Calculated properties

Formula & Space group & System & Theory & Remark & Hole conductivity effective mass (directional harmonic mean) [m₀] \\
\hline
rhombohedral SnPS3 & R-3 & - & r²SCAN+rVV10 & doubtful: differences from other cells or methods may come from unequal k-meshes, smearings or other settings & 0.681 \\
monoclinic BiSbS3 & P2_1/m & sheet, layer count 1 & r2SCAN & doubtful & 0.740 \\